Computed values

At the DFT-r2SCAN level, RhZr3S6 in R-3 shows an elastic stiffness C11 of 146 GPa, an elastic stiffness C12 of 38.2 GPa, an elastic stiffness C13 of 42.2 GPa, an elastic stiffness C33 of 127 GPa, an elastic stiffness C44 of 43.6 GPa and an elastic stiffness C14 of -0.3 GPa.